At the MACE-MPA-0 (machine-learned potential) level, TiSiO4 in C2 shows a formation energy of -3.06 eV/atom.